Computed values

The band of the Si-O stretch of OH bonded to Si (mixed with the bend of OH bonded to Si; motion of the slab's own bonds; the lower in wavenumber of 2 such; one mode per cell) at the reacting site before the step Ga-O-H* + HfCl4 → Ga-O-HfCl3* + HCl (earlier: GaMe3 binds at O-H and loses Me as CH4, then H2O replaces the grafted group's Me with OH, releasing CH4 (twice)) on α-cristobalite SiO2(101) surface with 4.9 single silanol groups per nm² (1.6 nm² cell) was studied in PBEsol (remark: another conformer than in r2SCAN+rVV10), where its average length of the bonds undergoing the stretching vibration equals 1.641 Å.
Within DD-PBE0 on HSE06 geometries, carbon substituting for oxygen next to tantalum substituting for hafnium (CO–TaHf) in baddeleyite-type HfO2 (charge +2, spin 1/2, on the O site with 3 Hf at a mean 2.08 Å, about C1 symmetry, nucleus: Hf with 7 O at 2.04 to 2.30 Å, 3.07 Å from the atom with the most spin) is found to have a net unpaired spin inside the atomic Voronoi polyhedron of 0.006 electrons.
Within r²SCAN on HSE06 geometries, titanium substituting for aluminum next to zirconium substituting for aluminum (TiAl–ZrAl) in wurtzite AlN (P63mc) (charge +1, spin 1/2, about Cs symmetry) is found to have a net spin magnetization summed over all Al sites of 0.06 electrons, a net spin magnetization summed over all N sites of 0.12 electrons, a net spin magnetization summed over all Ti sites of 0.75 electrons and a net spin magnetization summed over all Zr sites of 0.07 electrons.
One impact of a neutral 50 eV Ar atom on F/Si(100) at a coverage of 13.5 atoms/nm² (starting from the clean p(2×2) buckled-dimer surface) (incident at 30° from the normal, on a line that passes 1.53 Å from F 1.0 Å above the top and 1.74 Å from F 0.9 Å above the top, slab at 0 K, depths below the host's highest atom, negative above it) was studied in r²SCAN molecular dynamics (remark: one trajectory, not a mean), where its distance between the projectile and the closest atom at time 27 fs equals 1.69 Å, its distance between the projectile and the closest atom at time 32.3 fs equals 1.68 Å, its distance between the projectile and the closest atom at time 36.2 fs equals 1.51 Å, its distance between the projectile and the closest atom at time 74.3 fs equals 2.68 Å, its distance between the projectile and the closest atom at time 226.9 fs equals 2.78 Å and its distance between the projectile and the closest atom at time 319.3 fs equals 2.37 Å.